Mg3VS4 (P4/mmm), temperature: 300, grain: 20 by Boltzmann equation in r2SCAN+rVV10 (remark: without scattering by spins) -> mean lattice thermal conductivity at 300 K by the Boltzmann equation in r2SCAN 16.81 W/(m K), lattice thermal conductivity in its worst direction at 300 K by the Boltzmann equation in r2SCAN 11.58 W/(m K), ratio of the best direction's lattice thermal conductivity to the worst's at 300 K by the Boltzmann equation in r2SCAN 1.68, mean lattice thermal conductivity in r2SCAN with dispersion forces at 300 K in grains of 20 nm 6.5 W/(m K)
Pt3Te4 (P-3m1), (0001) face by r2SCAN+rVV10 -> surface energy 0.27 J/m2
GaZnSbTe (R3m), temperature: 300 by Boltzmann equation in PET-MAD, on a structure that the potential relaxed and DFT didn't -> mean lattice thermal conductivity at 300 K by the Boltzmann equation in a learned potential 18.38 W/(m K), lattice thermal conductivity in its best direction at 300 K by the Boltzmann equation in a learned potential 18.59 W/(m K), lattice thermal conductivity in its worst direction at 300 K by the Boltzmann equation in a learned potential 18.28 W/(m K), ratio of the best direction's lattice thermal conductivity to the worst's at 300 K by the Boltzmann equation in a learned potential 1.02, mean lattice thermal conductivity with one isotope of each element at 300 K by the Boltzmann equation in a learned potential 18.91 W/(m K), mean width of the phonons, as a share of their frequency, at 300 K by the Boltzmann equation in a learned potential 0.68 %
TcNi (Pmma) by r2SCAN -> bulk modulus 285 GPa